crystal	symmetry	system	functional	result
HfZr4C4P	I4/mmm	-	SCAN+rVV10	density of states within about 0.2 eV of the Fermi level 0.184 states/eV per atom
TlSbP2S6	P21	-	HSE06	volume 26.3 Å³ per atom
TiRh7	Fm-3m	+1% isotropic strain within the (110) plane	r2SCAN	volume 14.0 Å³ per atom
BSe	Fmm2	-	RPA@r2SCAN	formation energy -0.27 eV per atom